Calculated properties

r2SCAN run on oxygen-containing Σ = 3 (112)[1-10] symmetrical tilt boundary in face-centred cubic Ir, interstitial impurity, 1.38 impurity atoms per nm² finished: shortest O-Ir contact = 1.89 Å, Bader charge q_B of the O impurity = -0.91 e, grain boundary expansion relative to the clean boundary, measured along the boundary normal = 0.11 Å